According to PBEsol, Sr2SH2 [I4/mmm, #139] (remark: without LO-TO splitting) has a top zone-centre optical mode of 961 cm^-1.